PBEsol ΔSCF on r²SCAN+rVV10 geometries run on bare NiSi(010), in the setting Pnma, whose b is the shortest axis, surface Ni atom (bonded to H and 4 Si; 0.1 Å above the adsorbate-free surface's top heavy atom; one of 2 alike) beside reacted SiH(NMe2)3 (split into C6H18N3Si (on Si) and H (on Ni)), coverage 0.89 per nm² (remark: its lab check passed, but had no case like this; the thin slab distorts; the surface is metastable, as it has a lower form; other products may be lower) finished: Ni 2p3/2 core-level shift with respect to the substrate line = -0.61 eV